First-principles data

InSc₂N(001) slab [Cmcm, orthorhombic], 11.2 Å thick layer; DFT-HSE06; work function: 3.27 eV
Nb₂Ta₄C₅(110) slab [C2/m, monoclinic], 13.5 Å thick layer; BEEF-vdW; work function: 3.89 eV
Zn₃AuPt₂Y₃, (10-10) surface slab, thickness ~13 Å, La replacing the outermost Y atoms; rMGGAC; work function: 2.59 eV
Ga₂Ir₄SrGe₄(001) slab [I-42m, tetragonal], 4.5 Å thick layer; DFT-HSE06; work function: 4.86 eV
Mo₄W₂TaTi₂(001) slab [C2/m, monoclinic], 20.1 Å thick layer; r2SCAN+SOC; work function: 4.59 eV
Sc₃As₂S(010) slab [Immm, orthorhombic], 8.0 Å thick layer; MS-PBEl; work function: 3.23 eV
W₂Ta₃C₅(010) slab [Immm, orthorhombic], 6.6 Å thick layer; r2SCAN+D3(BJ); work function: 3.69 eV
NbTa₄Ge₃(100) slab [I4/mcm, tetragonal], 10.1 Å thick layer; DFT-r2SCAN; work function: 4.51 eV
NiCo₃Ir(11-20) slab [R3m, rhombohedral], 6.4 Å thick layer; DFT (LDA); work function: 4.44 eV
Mo₂Ti₃, (0001) surface slab, ≈9-Å-thick layer, film plane {111} in the underlying cubic frame, outermost Ti exchanged for Mn; DFT-HSE06; work function: 4.67 eV
La3PtTe2, (100) film, about 9 Å thick (on the ordered crystal's own axes); DFT-r2SCAN; work function: 2.97 eV
Ni₂SrGe₂(101) slab [I4/mmm, tetragonal], 15.3 Å thick layer; DFT-PBEsol; work function: 4.38 eV
InCu₂Gd, (110) surface slab, thickness ~9 Å, Hf replacing the outermost Gd atoms; DFT-HSE06; work function: 4.39 eV
TiAu2Al [P4/mmm], (110) surface, 8.6 Å film; DFT-r2SCAN; work function: 4.38 eV
Zn₅Pd₄Rh(101) slab [P4/mmm, tetragonal], 8.9 Å thick layer; DFT-PBEsol; work function: 4.39 eV
ZnCoY₂(110) slab [Fm-3m, cubic], 12.0 Å thick layer; DFT-HSE06; work function: 3.32 eV
Zr2AsN, (110) film, about 8 Å thick ({100} on the underlying cubic axes), with C for the outermost As; DFT-PBEsol; work function: 3.00 eV
Al₃Mn₄(001) slab [I4/mmm, tetragonal], 10.4 Å thick layer; DFT-HSE06; work function: 3.24 eV
Al₂Co₃Mo(101) slab [P4/mmm, tetragonal], 10.5 Å thick layer; v2-sregTM; work function: 4.18 eV
Co2NiAl5 [I4mm], (100) surface, 7.9 Å film; r2SCAN+rVV10; work function: 4.63 eV
CuAuCaGe₂(100) slab [I-4m2, tetragonal], 10.6 Å thick layer; DFT-r2SCAN; work function: 4.15 eV
Sc₈Y(110) slab [I4/mmm, tetragonal], 20.7 Å thick layer; DFT-PBEsol; work function: 2.89 eV
Al₃Cu₂NiZr₃(10-10) slab [P-62m, hexagonal], 22.5 Å thick layer; DFT-PBEsol; work function: 3.48 eV
Ge2SnTe4 [C2/m], (110) surface, 3.9 Å film; DFT-HSE06 (remark: doubtful); work function: 4.66 eV